DFT results

Ba3Ru2O7 (Cmmm) | r2SCAN+rVV10 | net moment 0.35 μB per atom
orthorhombic KCe2Br7 (Cmmm) | r2SCAN+U | net moment 0.00 μB per atom
tetragonal FeNiRh2 (P4/mmm) | DFT-r2SCAN | net moment 1.35 μB per atom
orthorhombic Ti2Co2Ni (Cmcm) | DFT-r2SCAN | net moment 0.06 μB per atom
monoclinic Yb2WO6 (P2/c) | DFT-r2SCAN | net moment 0.22 μB per atom
monoclinic MnCuAu6 (C2/m) | DFT-r2SCAN | net moment 0.00 μB per atom
tetragonal Ba3In2 (P43212) | DFT-r2SCAN | net moment 0.10 μB per atom
tetragonal MgCoF4 (I-42m) | r2SCAN+U | net moment 0.00 μB per atom
orthorhombic CrNi2Pt3 (Cmmm) | DFT-r2SCAN | net moment 0.26 μB per atom
orthorhombic YMn2Se4 (Cmcm) | DFT-r2SCAN | net moment 1.29 μB per atom
Ca3FeN3 (Cmcm) | DFT-r2SCAN | net moment 0.00 μB per atom
monoclinic Ag3OsCl2F6 (C2/m) | DFT-r2SCAN | net moment 0.00 μB per atom
rhombohedral LiRhF6 (R-3) | DFT-r2SCAN | net moment 0.00 μB per atom
orthorhombic KNa2PuO5 (Immm) | DFT-r2SCAN | net moment 0.00 μB per atom
monoclinic HfZrCoSi2 (C2/m) | DFT-r2SCAN | net moment 0.00 μB per atom
trigonal MnAmSbO6 (P-31c) | r2SCAN+U | net moment 1.00 μB per atom
monoclinic NaTl2WF6 (C2/m) | r2SCAN+U | net moment 0.30 μB per atom
CaUF6 (Fm-3m) | r2SCAN+U | net moment 0.25 μB per atom
trigonal UZr2Se6 (P-31m) | r2SCAN+rVV10 | net moment 0.00 μB per atom
RbAm2Cl8 (C2/m) | r2SCAN+rVV10 | net moment 1.00 μB per atom
hexagonal V3Se4S2 (P-6m2) | r2SCAN+rVV10 | net moment 0.00 μB per atom
monoclinic FeN2Se2 (C2/m) | r2SCAN+rVV10 | net moment 0.36 μB per atom
BaPdPu2S4 (Cmcm) | DFT-r2SCAN | net moment 1.25 μB per atom
tetragonal Fr3PdF5 (P4/mbm) | DFT-r2SCAN | net moment 0.00 μB per atom